DFT results

Ga2PtZn (Cmcm)
functional: r2SCAN
product of resistivity and electron mean free path along the least favourable axis: 18.9 ×10⁻¹⁶ Ω m²

ScMg2In (P4/mmm)
functional: r2SCAN
product of resistivity and electron mean free path along the least favourable axis: 15.2 ×10⁻¹⁶ Ω m²

IrRhSi4Y2 (Amm2)
functional: r2SCAN
product of resistivity and electron mean free path along the least favourable axis: 40.1 ×10⁻¹⁶ Ω m²

Mo4Nb2Si5 (Ibam)
functional: r2SCAN
product of resistivity and electron mean free path along the least favourable axis: 35.5 ×10⁻¹⁶ Ω m²

GeLaMgSi (I41/amd)
functional: r2SCAN
product of resistivity and electron mean free path along the least favourable axis: 59.0 ×10⁻¹⁶ Ω m²

ZrZn2 (P63/mmc)
functional: r2SCAN
product of resistivity and electron mean free path along the least favourable axis: 53.8 ×10⁻¹⁶ Ω m²

Ag4LaY3 (P4/mmm)
functional: r2SCAN
product of resistivity and electron mean free path along the least favourable axis: 18.5 ×10⁻¹⁶ Ω m²
current spin polarisation P: -2 %

CuSnZr (Pnma)
functional: r2SCAN
product of resistivity and electron mean free path along the least favourable axis: 29.4 ×10⁻¹⁶ Ω m²

NiPt2Zn4 (R-3m)
functional: r2SCAN
product of resistivity and electron mean free path along the least favourable axis: 13.0 ×10⁻¹⁶ Ω m²

Co3Ge4Zr2 (Cmce)
functional: r2SCAN
product of resistivity and electron mean free path along the least favourable axis: 35.3 ×10⁻¹⁶ Ω m²

Nb4Sb2Si (I4/mcm)
functional: r2SCAN
product of resistivity and electron mean free path along the least favourable axis: 22.9 ×10⁻¹⁶ Ω m²

Pt3Ga4 (C2/m)
functional: r2SCAN
product of resistivity and electron mean free path along the least favourable axis: 24.0 ×10⁻¹⁶ Ω m²